Computed values

With DFT-r2SCAN, we obtain for scheelite-type NaLaMo2O8 [No. 82] an E_form of -2.63 eV per atom.

With r2SCAN shifted to the HSE06 gap, we obtain for Mg3PN [P21/m] a zero-frequency electronic refractive index of 2.41, an ion-clamped dielectric constant of 5.79, a refractive index at 589 nm of 2.61, a birefringence Δn at long wavelengths of 0.086, a double refraction for 589 nm light of 0.103 and an E_onset (direct absorption, α = 1/μm) of 2.46 eV.

Calculations on Eu2FeVO6 [No. 14] with r2SCAN+U yield a m(Eu) of 6.31 Bohr magnetons, a m(Fe) of -3.94 Bohr magnetons and a m(V) of 0.76 Bohr magnetons.

With r2SCAN+U, we obtain for SrCaCrNbO6 [Pc] a maximum sphere-projected spin moment of 2.38 Bohr magnetons and an energy of the lowest competing magnetic order relative to the lowest altermagnetic order of -0.6 meV per magnetic atom.

With DFT-r2SCAN, we obtain for Y3MgAlS7 [P63] a hole effective mass mh* in the (001) plane of 0.93 m0 and a hole eff. mass (c direction) of 1.7 m0.

With DFT-r2SCAN, we obtain for Sc4IrPt2 [R-3m] an average Sc Bader charge of 1.61 e, an average Ir Bader charge of -1.80 e and an average Pt Bader charge of -2.32 e.

With r2SCAN+rVV10 shifted to the HSE06 gap, we obtain for CsNbBr6 [C2/c] a zero-frequency electronic refractive index of 2.27, an ion-clamped dielectric constant of 5.15, a refractive index at 589 nm of 2.66, a birefringence Δn at long wavelengths of 0.053, a double refraction for 589 nm light of 0.168 and an E_onset (direct absorption, α = 1/μm) of 2.43 eV.

With DFT-HSE06, we obtain for Cu2Ti3W(PO4)6 [No. 1] a calculated band gap of 1.48 eV.

With DFT-r2SCAN, we obtain for Li2CuPdO4 [No. 10] a magnetic moment of 0.00 μ_B/atom.

Calculations on LaScNi10 [No. 47] with DFT-r2SCAN yield an absolute value of eQV_zz/h at the scandium nucleus of 21.0 MHz and a max. NQR freq. (Sc) of 4.50 MHz.

With DFT-r2SCAN, we obtain for Pd2VO6 [P42/mnm] a magnetic moment of 0.00 μ_B/atom.

Calculations on V6MoFe5 [No. 71] with DFT-r2SCAN yield a volume per atom of 13.0 Å³ per atom.

Calculations on Sc2PdAl [No. 123] with DFT-r2SCAN yield a CIELAB lightness L* of 75, an a* coordinate in CIELAB color space of -2, a colour coordinate b* of 6 and a chroma (C*ab) of 7.

Calculations on Ca2Pt4AlSn3 [P-4m2] with DFT-r2SCAN yield a reflectivity (450 nm) of 48 %, a reflectivity (550 nm) of 56 %, a reflectivity (633 nm) of 66 % and a reflectivity (650 nm) of 67 %.

Calculations on La4ScZn5 [No. 123] with DFT-r2SCAN yield a 400–700 nm absorption cross section per volume of a sphere in water in the small-particle limit of 20 μm²/μm³ and a 700–1350 nm absorption cross section per volume of a sphere in water in the small-particle limit of 4.8 μm²/μm³.

With DFT-r2SCAN, we obtain for Fr3Ru2O8 [No. 166] a magnetic moment of 0.23 μ_B/atom.